Calculated properties

crystal, symmetry, method, result
tetragonal TiW, P4/nmm, HSE12s, calculated energy gap 0.0 eV
TiCuZnAl, F-43m, DFT-HSE06, bulk modulus B 124 GPa
tetragonal Ag3Cu, I4/mmm, PET-MAD-S 1.6 (machine-learned potential), mean atomic volume 16 Å³ per atom
tetragonal AgCu5, P4/mmm, DFT-r2SCAN, lowest zone-center optical phonon frequency (negative if imaginary) 79.82 cm-1